Q: What does PBEsol give for Sc at the Σ11 (113)[1-10] STGB in fcc Rh (1.19 solute atoms per nm²) (remark: the same calculation in r2SCAN missed its lab check)?
A: The most negative segregation energy among the sites, from the most stable site in bulk Rh (negative = attractive) is -0.27 eV.